DFT results

With DFT (r2SCAN), we obtain for C2 Hf4 Zn1 (Cmcm) a reflectance at a wavelength of 450 nm of 40 %, a reflectance at a wavelength of 550 nm of 38 %, a reflectance at a wavelength of 633 nm of 43 % and a reflectance at a wavelength of 650 nm of 44 %.

Calculations on ZrAgAl2 (P4/mmm) with DFT (r2SCAN) yield a reflectance at a wavelength of 450 nm of 49 %, a reflectance at a wavelength of 550 nm of 44 %, a reflectance at a wavelength of 633 nm of 43 % and a reflectance at a wavelength of 650 nm of 44 %.

With DFT (r2SCAN), we obtain for Ag2 Al1 Zn4 (R3̄m) a reflectance at a wavelength of 450 nm of 82 %, a reflectance at a wavelength of 550 nm of 84 %, a reflectance at a wavelength of 633 nm of 86 % and a reflectance at a wavelength of 650 nm of 87 %.

With DFT (r2SCAN), we obtain for C2 In1 Sb1 Ti4 (P6̄m2) a reflectance at a wavelength of 450 nm of 41 %, a reflectance at a wavelength of 550 nm of 49 %, a reflectance at a wavelength of 633 nm of 56 % and a reflectance at a wavelength of 650 nm of 57 %.

With r²SCAN+rVV10, we obtain for Sc1 Sn1 Te3 (P2₁/m) a reflectance at a wavelength of 450 nm of 39 %, a reflectance at a wavelength of 550 nm of 37 %, a reflectance at a wavelength of 633 nm of 36 % and a reflectance at a wavelength of 650 nm of 36 %.

With DFT (r2SCAN), we obtain for Co3 Mn1 Sc1 Zr1 (R3m) a reflectance at a wavelength of 450 nm of 57 %, a reflectance at a wavelength of 550 nm of 59 %, a reflectance at a wavelength of 633 nm of 59 % and a reflectance at a wavelength of 650 nm of 59 %.

With DFT (r2SCAN), we obtain for Y3Ir2AuZn3 (P-62m) a reflectance at a wavelength of 450 nm of 55 %, a reflectance at a wavelength of 550 nm of 52 %, a reflectance at a wavelength of 633 nm of 61 % and a reflectance at a wavelength of 650 nm of 64 %.

With DFT (r2SCAN), we obtain for Pd1 Rh2 Zr3 (Cmmm) a reflectance at a wavelength of 450 nm of 33 %, a reflectance at a wavelength of 550 nm of 43 %, a reflectance at a wavelength of 633 nm of 58 % and a reflectance at a wavelength of 650 nm of 60 %.

Calculations on HfRuAl (Cmcm) with DFT (r2SCAN) yield a reflectance at a wavelength of 450 nm of 47 %, a reflectance at a wavelength of 550 nm of 47 %, a reflectance at a wavelength of 633 nm of 46 % and a reflectance at a wavelength of 650 nm of 47 %.

Calculations on Ge1 Pd9 Zr2 (P4/mmm) with DFT (r2SCAN) yield a reflectance at a wavelength of 450 nm of 63 %, a reflectance at a wavelength of 550 nm of 62 %, a reflectance at a wavelength of 633 nm of 57 % and a reflectance at a wavelength of 650 nm of 57 %.

Calculations on Hf3NiAl3Si2 (P-62m) with DFT (r2SCAN) yield a reflectance at a wavelength of 450 nm of 51 %, a reflectance at a wavelength of 550 nm of 54 %, a reflectance at a wavelength of 633 nm of 53 % and a reflectance at a wavelength of 650 nm of 53 %.

With DFT (r2SCAN), we obtain for Ca4 N1 Rh1 (C2/c) a reflectance at a wavelength of 450 nm of 32 %, a reflectance at a wavelength of 550 nm of 34 %, a reflectance at a wavelength of 633 nm of 42 % and a reflectance at a wavelength of 650 nm of 42 %.

Calculations on HfNi5P (P4/mmm) with DFT (r2SCAN) yield a reflectance at a wavelength of 450 nm of 53 %, a reflectance at a wavelength of 550 nm of 58 %, a reflectance at a wavelength of 633 nm of 56 % and a reflectance at a wavelength of 650 nm of 56 %.

With DFT (r2SCAN), we obtain for PdIn3Sn (C2/m) a reflectance at a wavelength of 450 nm of 75 %, a reflectance at a wavelength of 550 nm of 76 %, a reflectance at a wavelength of 633 nm of 75 % and a reflectance at a wavelength of 650 nm of 76 %.

Calculations on Ir2 Mn1 W1 (I4/mmm) with DFT (r2SCAN) yield a reflectance at a wavelength of 450 nm of 59 %, a reflectance at a wavelength of 550 nm of 58 %, a reflectance at a wavelength of 633 nm of 57 % and a reflectance at a wavelength of 650 nm of 57 %.

With DFT (r2SCAN), we obtain for Au1 Ca2 Ir1 N1 (P4/mmm) a reflectance at a wavelength of 450 nm of 53 %, a reflectance at a wavelength of 550 nm of 54 %, a reflectance at a wavelength of 633 nm of 56 % and a reflectance at a wavelength of 650 nm of 57 %.

Calculations on Co3FeS4 (P-43m) with DFT (r2SCAN) yield a reflectance at a wavelength of 450 nm of 33 %, a reflectance at a wavelength of 550 nm of 39 %, a reflectance at a wavelength of 633 nm of 40 % and a reflectance at a wavelength of 650 nm of 40 %.

With DFT (r2SCAN), we obtain for Al1 Nb1 Ni1 (I4mm) a reflectance at a wavelength of 450 nm of 53 %, a reflectance at a wavelength of 550 nm of 50 %, a reflectance at a wavelength of 633 nm of 50 % and a reflectance at a wavelength of 650 nm of 50 %.

With DFT (r2SCAN), we obtain for Ba2 Pd4 Sn1 Zn3 (P4̄m2) a reflectance at a wavelength of 450 nm of 49 %, a reflectance at a wavelength of 550 nm of 61 %, a reflectance at a wavelength of 633 nm of 63 % and a reflectance at a wavelength of 650 nm of 64 %.

Calculations on Au6 Ca2 Si1 (Fm3̄m) with DFT (r2SCAN) yield a reflectance at a wavelength of 450 nm of 73 %, a reflectance at a wavelength of 550 nm of 65 %, a reflectance at a wavelength of 633 nm of 66 % and a reflectance at a wavelength of 650 nm of 66 %.

With DFT (r2SCAN), we obtain for Ag2 Ba1 Ca2 (P2₁/m) a reflectance at a wavelength of 450 nm of 50 %, a reflectance at a wavelength of 550 nm of 59 %, a reflectance at a wavelength of 633 nm of 65 % and a reflectance at a wavelength of 650 nm of 66 %.

Calculations on P2 Ti1 W1 (P3̄m1) with DFT (r2SCAN) yield a reflectance at a wavelength of 450 nm of 47 %, a reflectance at a wavelength of 550 nm of 53 %, a reflectance at a wavelength of 633 nm of 57 % and a reflectance at a wavelength of 650 nm of 58 %.

With r²SCAN+rVV10, we obtain for Ca1 F1 S2 Sn1 (P4/nmm) a reflectance at a wavelength of 450 nm of 15 %, a reflectance at a wavelength of 550 nm of 16 %, a reflectance at a wavelength of 633 nm of 14 % and a reflectance at a wavelength of 650 nm of 16 %.

Calculations on Ta6Rh5Pt (Immm) with DFT (r2SCAN) yield a reflectance at a wavelength of 450 nm of 57 %, a reflectance at a wavelength of 550 nm of 59 %, a reflectance at a wavelength of 633 nm of 54 % and a reflectance at a wavelength of 650 nm of 53 %.

Calculations on tin antimonide (I4mm) with r²SCAN+rVV10 yield a reflectance at a wavelength of 450 nm of 72 %, a reflectance at a wavelength of 550 nm of 70 %, a reflectance at a wavelength of 633 nm of 70 % and a reflectance at a wavelength of 650 nm of 69 %.

Calculations on Ag2 In6 Sr1 (P4/mmm) with DFT (r2SCAN) yield a reflectance at a wavelength of 450 nm of 81 %, a reflectance at a wavelength of 550 nm of 82 %, a reflectance at a wavelength of 633 nm of 82 % and a reflectance at a wavelength of 650 nm of 82 %.

With DFT (r2SCAN), we obtain for Ni2IrGa3 (P4/mmm) a reflectance at a wavelength of 450 nm of 42 %, a reflectance at a wavelength of 550 nm of 46 %, a reflectance at a wavelength of 633 nm of 51 % and a reflectance at a wavelength of 650 nm of 53 %.

With DFT (r2SCAN), we obtain for PrPdPb (P-62m) a reflectance at a wavelength of 450 nm of 53 %, a reflectance at a wavelength of 550 nm of 46 %, a reflectance at a wavelength of 633 nm of 54 % and a reflectance at a wavelength of 650 nm of 56 %.

Calculations on B4 Nb1 Ta2 Ti1 (Pmm2) with DFT (r2SCAN) yield a reflectance at a wavelength of 450 nm of 44 %, a reflectance at a wavelength of 550 nm of 48 %, a reflectance at a wavelength of 633 nm of 53 % and a reflectance at a wavelength of 650 nm of 54 %.

With DFT (r2SCAN), we obtain for As1 Sb2 Sc4 Te1 (P2/m) a reflectance at a wavelength of 450 nm of 42 %, a reflectance at a wavelength of 550 nm of 38 %, a reflectance at a wavelength of 633 nm of 38 % and a reflectance at a wavelength of 650 nm of 38 %.

Calculations on Ag2 Al1 Sr1 (Pnma) with DFT (r2SCAN) yield a reflectance at a wavelength of 450 nm of 65 %, a reflectance at a wavelength of 550 nm of 65 %, a reflectance at a wavelength of 633 nm of 62 % and a reflectance at a wavelength of 650 nm of 62 %.

Calculations on Mg5Zn3 (C2/m) with DFT (r2SCAN) yield a reflectance at a wavelength of 450 nm of 88 %, a reflectance at a wavelength of 550 nm of 88 %, a reflectance at a wavelength of 633 nm of 88 % and a reflectance at a wavelength of 650 nm of 88 %.